PBE predicts that HfGe5N8 in I-4 (remark: doubtful: it includes the strain energy of another functional's geometry) has an E_f of -0.22 eV atom⁻¹.
PET-OMat-S (machine-learned potential) predicts that RhPt₂ in P3̄m1, trigonal has an E_f of -0.01 eV atom⁻¹.
PET-OMat-S (machine-learned potential) gives Mn₂IrCu in Pmmm, orthorhombic an E_f of 0.00 eV atom⁻¹.
PBEsol predicts that Y₃ScP₄ in Pm3̄m, cubic has an E_f of -1.61 eV atom⁻¹.